Simulation summary

[DFT (r2SCAN)] Ni6MnTa (P4/mmm, tetragonal): net magnetization = 0.6 μB/atom
[DFT (r2SCAN)] Mg5Sc4Y (P4/mmm, tetragonal): net magnetization = 0.0 μB/atom
[r2SCAN+U] NpCs2Br4F2 (C2/m, monoclinic): net magnetization = 0.3 μB/atom
[DFT (r2SCAN)] Ba3Ca2Ag2 (C2/m): net magnetization = 0.0 μB/atom
[r2SCAN+rVV10] BaSrNi (P21/m): net magnetization = 0.0 μB/atom
[DFT (r2SCAN)] V2PaRbO7 (P4/mmm, tetragonal): net magnetization = 0.0 μB/atom
[r2SCAN+U] Ba2Cu2VF12 (P-1): net magnetization = 0.0 μB/atom
[DFT (r2SCAN)] Ga6Co6Mg (Immm, orthorhombic): net magnetization = 0.7 μB/atom
[r2SCAN+rVV10] Nb4AlTe4Se4 (F-43m, cubic): net magnetization = 0.1 μB/atom
[DFT (r2SCAN)] Pu2UYN4 (P2/m, monoclinic): net magnetization = 1.3 μB/atom
[DFT (r2SCAN)] AmCrS3 (Pnma, orthorhombic): net magnetization = 1.8 μB/atom
[DFT (r2SCAN)] V5Se4S4 (C2/m, monoclinic): net magnetization = 0.7 μB/atom
[r2SCAN+rVV10] Ca4GeBr5 (C2/m, monoclinic): net magnetization = 0.0 μB/atom
[r2SCAN+rVV10] PuAgTlBr6 (P-31c, trigonal): net magnetization = 0.4 μB/atom
[DFT (r2SCAN)] Pd2HgKF8 (P-1, triclinic): net magnetization = 0.1 μB/atom
[DFT (r2SCAN)] PdCeAs (P6_3/mmc, hexagonal): net magnetization = 0.3 μB/atom
[r2SCAN+U] CoBa2SbO6 (I4/mmm, tetragonal): net magnetization = 0.0 μB/atom
[DFT (r2SCAN)] La3Co4Al2 (C2/m): net magnetization = 0.6 μB/atom
[DFT (r2SCAN)] CrMo3V4 (P4/mmm, tetragonal): net magnetization = 0.0 μB/atom
[DFT (r2SCAN)] Hf3VP4 (P3m1): net magnetization = 0.0 μB/atom
[DFT (r2SCAN)] Ru4O3F9 (P1, triclinic): net magnetization = 0.0 μB/atom
[r2SCAN+U] Tl3SnV2F9 (P-3m1): net magnetization = 0.0 μB/atom
[r2SCAN+U] FeAgFr2F6 (Fm-3m, cubic): net magnetization = 0.0 μB/atom
[r2SCAN+U] NpCdKCl6 (P-31c, trigonal): net magnetization = 0.4 μB/atom